First-principles data

We ran hybrid DFT (HSE06) on Ga2SSe2 (Cm) and found that its average volume per atom is 24.3 A^3/atom.
We ran r2SCAN+D3(BJ) on PuI₃ (Cmcm) and found that its E_f is -1.73 eV/atom. In experiments on it, the formation enthalpy is -133 kcal/mol (298 K).
When Sc₄Zr₅ (I4/mmm) is calculated with hybrid DFT (HSE06), the DOS near E_F (about ±0.4 eV) is 1.014 states/eV per atom.
When Ge substituting for O (site 3 of 4) in NbVO5 (Pnma) (1 in 20) is calculated with r2SCAN+rVV10 (remark: doubtful: it includes the strain energy of another functional's geometry), the ΔE_sub is 5.72 eV.
We ran DFT (LDA) on TaNbW₂ (P4mm) and found that its DOS near E_F (about ±0.4 eV) is 0.683 states/eV per atom.
We ran hybrid DFT (HSE06) on a film, in (001) orientation, of ZrPdIn₂ (roughly 10 angstroms thick, using the ordered phase's crystallographic axes) and found that its DOS near E_F (about ±0.2 eV) is 0.484 states/eV per atom.
When the (100) face of CdIn₂GeAs₄ (I-42m) (6.0 Å thick) is calculated with hybrid DFT (HSE06), the calculated minimum vertical band gap is 1.087 eV.
We ran DFT (r2SCAN) on Cd substituting for Li in Li2LaAlO4 (I-42m) (1 in 8) and found that its total spin magnetic moment of the cell is 1 μB and its maximum local spin moment is 0.150 μB.
We ran DFT (PBEsol) on a neutral Au vacancy in Ti3Rh4Au (R-3m) (32-atom cell) and found that its DOS near E_F (about ±0.4 eV) is 0.759 states/eV per atom.
When MgLa2FeSe5S (P1) is calculated with DFT (PBEsol), the average bond length from Se to its 2 closest atoms is 2.538 Å.
When WMo₂Ge₆ (Immm) is calculated with HSEsol, the DOS near E_F (about ±0.2 eV) is 0.091 states/eV per atom.
When the (001) face of NiAuSn₂ (Pmmn) (9.0 Å thick) is calculated with hybrid DFT (HSE06) (remark: doubtful: it includes the strain energy of another functional's geometry), the γ_surf is 0.81 J/m2.
When the (100) face of CoVO₄ (Cmcm) (8.1 Å thick) is calculated with DFT (r2SCAN) (remark: doubtful), the γ_surf is 2.35 J/m2.
We ran DFT (r2SCAN) on Al substituting for B (6-fold site) in FeB4 (Pnnm) (1 in 32) and found that its DOS near E_F (about ±0.4 eV) is 0.317 states/eV per atom.
We ran Stillinger-Weber (force field) on Cd4SeTe3 (Amm2) and found that its bulk modulus B_0 is 45 GPa.
When the (11-20) face of Cd₂ZnSSe₂ (P3m1) (8.3 Å thick) is calculated with r2SCAN+D4, the calculated VBM–CBM gap is 2.07 eV.